First-principles data

Task: estimate the r2SCAN-D4//ωB97X-D3(BJ) result for the gas-phase dissociation AlMe → Al + CH3 (remark: not checked against measurements).
Answer: bond cleavage energy at 0 K 2.80 eV

Q: What does PBE0-D3(BJ)//ωB97X-D3(BJ) give for the gas-phase dissociation Ge(allyl)Cl3 → GeCl3 + allyl (remark: not checked against measurements)?
A: The bond cleavage energy at 0 K is 2.54 eV.

Task: estimate the B2GP-PLYP-D3(BJ)//ωB97X-D3(BJ) result for the gas-phase dissociation Pd(allyl)(NH2) → Pd(allyl) + NH2 (remark: not checked against measurements).
Answer: bond cleavage energy at 0 K 3.04 eV

Task: estimate the r2SCAN-D4//ωB97X-D3(BJ) result for the gas-phase dissociation GeMe3(acac) → GeMe2(acac) + CH3 (acac: acetylacetonato) (remark: not checked against measurements).
Answer: bond cleavage energy at 0 K 2.15 eV